First-principles data

Within r2SCAN, TcIr (P-6m2) is found to have a volume of 14 Å³ per atom.
Within HSE06, AgCuCdSiTe4 (I-4) is found to have a calculated least direct gap of 1.17 eV and a calculated band gap with spin-orbit coupling of 0.94 eV.
Ag4Bi2O5 (Pnna) was studied in r2SCAN, where its electronic permittivity by r2SCAN equals 6.41.
A (10-1)-oriented surface of HfTa3N6 (P21/m) was studied in r2SCAN, where its work function equals 5.0 eV.
Ni2AlO4 (Fd-3m) was studied in r2SCAN, where its formation energy equals -1.9 eV per atom.
K10Co4O9 (P1) was studied in r2SCAN, where its magnetic moment equals 0.0 μB per atom.
Within r2SCAN+rVV10, a (0001)-oriented surface of Pt2Se3 (R-3m) is found to have a surface energy of 0.2 J/m².
Within HSE06, TbCrSe3 (Pnma) (remark: 4f levels left out) is found to have a calculated least direct gap of 0.76 eV.
Sc6Fe2In (Immm) was studied in r2SCAN, where its shear modulus equals 36 GPa and its Young's modulus equals 92 GPa.
Hf2S3 (C2/m) was studied in r2SCAN, where its density equals 7.61 g/cm³, its energy above competing phases equals 5 meV/atom, its cohesive energy equals 6.08 eV/atom and its states at Fermi level equals 0.40 per eV per atom.
alpha-LiFeO2-type lithium indium oxide was studied in HSE06, where its calculated least direct gap equals 4.10 eV.
PdSn4 (Ccce) was studied in r2SCAN, where its shear modulus equals 26 GPa and its Young's modulus equals 68 GPa.
Within r2SCAN, a (301)-oriented surface of KInSe2 (I4/mcm) is found to have a surface energy of 0.3 J/m².
Within r2SCAN, Cd2WMoO8 (I-4) is found to have a shear modulus of 27 GPa and a Young's modulus of 75 GPa.
brownmillerite (tetracalcium aluminoferrite) was studied in r2SCAN+U, where its magnetic moment equals 0.0 μB per atom.
Within r2SCAN, LiCu2AsS4 (I-42m) is found to have a bulk modulus of 62 GPa.
cesium metavanadate (CsVO3) (Pbcm) was studied in HSE06, where its calculated least direct gap equals 4.76 eV, its density equals 3.48 g/cm³ and its energy above competing phases equals -34 meV/atom.
Within r2SCAN, cubic silver phosphate (remark: without LO-TO splitting) is found to have a highest zone-center phonon of 980 cm⁻¹.
Ti3S (Cmcm) was studied in r2SCAN, where its formation energy equals -0.9 eV per atom.
Within r2SCAN+rVV10, CaSnF6 (Fm-3m) is found to have a magnetic moment of 0.0 μB per atom.
Within r2SCAN+rVV10, a (100)-oriented surface of LiAuSe2 (C2/m) is found to have a surface energy of 0.3 J/m².
Ti3MoRh (I4mm) (reaction: uptake_H2) was studied in the RPA on a reaction (on r2SCAN's orbitals), where its energy given off on taking up H2 by the RPA equals 1.87 eV per molecule.
ordered SnSe0.5S0.5 (Pmc21) was studied in r2SCAN+rVV10, where its formation energy equals -0.5 eV per atom.
BaLa2O4 (Fd-3m) was studied in HSE06, where its calculated least direct gap equals 4.86 eV, its density equals 5.56 g/cm³ and its energy above competing phases equals -2 meV/atom.